Calculated properties

| Compound | Space group | System | Functional | Result |
|---|---|---|---|---|
| Co4FePtNi12 | P-1 | +2% uniaxial strain along [100] | GGA-PBEsol | average DOS within approximately ±0.4 eV of the Fermi level 1.227 states/eV per atom; degree of spin polarisation around E$_F$ -63.47 %; highest spin magnetic moment among all atomic sites 2.735 Bohr magnetons; energy relative to the unstrained structure 3.969 meV per atom; σ$_{uniaxial}$ (tensile > 0) 5.803 GPa |
| Bi$_2$AlS$_4$I | C2/m, No. 12 | - | GGA-PBEsol | atomic volume 25.4 Å³ per atom |
| sodium hydrogen selenide (NaHSe) | Cc, No. 9 | - | HSE06+BSE | E$_b$ (lowest direct exciton) 0.885 eV; E$_X$ (lowest bright state) 2.808 eV; threshold energy for strong absorption (10 per micrometer) 2.723 eV; reflectance (589 nm) 11.54 %; n(589 nm) 2.029 |
| Be$_2$ZnS$_2$Se | Cmc2$_1$, No. 36 | - | GGA-PBEsol | atomic volume 16.6 Å³ per atom |